Simulation summary

palladium in Fm-3m, #225 by r²SCAN → density of states within about 0.2 eV of the Fermi energy 2.060 states/eV per atom, Fermi-surface average of v_F 2.928 10⁵ m/s
GaAlO3 in Pm-3m, #221 by AM05 → density of states within about 0.2 eV of the Fermi energy 0.419 states/eV per atom
Pt3NiGeSi3 in Pm, #6, at 16 GPa by GGA-PBE → density of states within about 0.2 eV of the Fermi energy 0.252 states/eV per atom
Pt3TeSe5 in P3m1, #156, +3% biaxial strain in the (0001) plane by MS2 (remark: doubtful: the average over energy may be far from the value at the Fermi level itself, and can even change the other way) → density of states within about 0.2 eV of the Fermi energy 0.244 states/eV per atom
HfMo2C2Si in P3m1, #156, on the lattice of HfTa2C2Si by LDA+SOC → density of states within about 0.2 eV of the Fermi energy 0.830 states/eV per atom
NbWS3Se in P3m1, #156, -1.6% biaxial strain in the (0001) plane by GFN1-xTB (tight binding) → density of states within about 0.2 eV of the Fermi energy 0.749 states/eV per atom, energy relative to the unstrained structure 4.846 meV per atom, mean in-plane stress σ_∥ (positive = tensile) -3.087 GPa
TaTiCN in P4/mmm, #123 by r²SCAN+rVV10 → density of states within about 0.2 eV of the Fermi energy 0.333 states/eV per atom, Fermi-surface average of v_F 8.315 10⁵ m/s
CoCuIn2 in P-6m2 by PW91 → density of states within about 0.2 eV of the Fermi energy 0.709 states/eV per atom
Ge2SiC in P3m1, at 16 GPa by GGA-PBE (remark: doubtful) → density of states within about 0.2 eV of the Fermi energy 0.263 states/eV per atom
hexagonal lutetium disilicide, +1.5% biaxial strain in the (0001) plane by r²SCAN → density of states within about 0.2 eV of the Fermi energy 0.519 states/eV per atom, Fermi-surface average of v_F 7.367 10⁵ m/s, energy relative to the unstrained structure 5.275 meV per atom, mean in-plane stress σ_∥ (positive = tensile) 3.054 GPa
HfSiCSn in P3m1, #156, on the lattice of GeSiCSn by GGA-PBEsol → density of states within about 0.2 eV of the Fermi energy 0.174 states/eV per atom, Fermi-surface average of v_F 5.925 10⁵ m/s
L10 PtPd in P4/mmm by PBE+SOC → density of states within about 0.2 eV of the Fermi energy 1.656 states/eV per atom, Fermi-surface average of v_F 3.086 10⁵ m/s
Pt2CuAl6 in I4/mmm, #139 by r²SCAN+SOC → density of states within about 0.2 eV of the Fermi energy 0.347 states/eV per atom
Mn2NiGaN in P4/mmm, #123 by PW91 → density of states within about 0.2 eV of the Fermi energy 0.557 states/eV per atom, spin polarization near the Fermi level 0.87 %, maximum site-projected spin moment 1.550 Bohr magnetons
RuNiAl4 in I4/mmm, #139, -1% biaxial strain in the (001) plane by GGA-PBEsol → density of states within about 0.2 eV of the Fermi energy 0.460 states/eV per atom, energy relative to the unstrained structure 2.728 meV per atom, mean in-plane stress σ_∥ (positive = tensile) -2.752 GPa
Pt3Se2Te4 in C2/m, #12, C2/m order with 50% unlike pairs by LDA → density of states within about 0.2 eV of the Fermi energy 0.327 states/eV per atom
Ru3Al in Immm, #71 by GGA-PBE → density of states within about 0.2 eV of the Fermi energy 0.911 states/eV per atom, Fermi-surface average of v_F 3.223 10⁵ m/s
HfNb2N3 in P-3m1, #164 by LAK → density of states within about 0.2 eV of the Fermi energy 0.410 states/eV per atom
SrCaVMnO6 in Pmmm, #47 by GGA-PBEsol (remark: doubtful) → density of states within about 0.2 eV of the Fermi energy 0.202 states/eV per atom, spin polarization near the Fermi level -63.08 %, maximum site-projected spin moment 2.430 Bohr magnetons
SnGa7 in R3, #146 by r²SCAN → density of states within about 0.2 eV of the Fermi energy 0.375 states/eV per atom
LiCu2Zn in P4/mmm by r²SCAN → density of states within about 0.2 eV of the Fermi energy 0.278 states/eV per atom, Fermi-surface average of v_F 10.81 10⁵ m/s
NiCu3 in Pmm2, #25 by GGA-PBEsol → density of states within about 0.2 eV of the Fermi energy 0.542 states/eV per atom, polarization-averaged intraband plasma energy 5.816 eV, orientationally averaged ρλ figure of merit 8.046 10⁻¹⁶ Ω m²
L12 AuCu3 in Pm-3m by GGA-PBE → density of states within about 0.2 eV of the Fermi energy 0.296 states/eV per atom
HfNbCr2Mo4 in P4/mmm, #123, -1% uniaxial strain along [001] by optB88-vdW (remark: doubtful: the average over energy may be far from the value at the Fermi level itself, and can even change the other way) → density of states within about 0.2 eV of the Fermi energy 0.698 states/eV per atom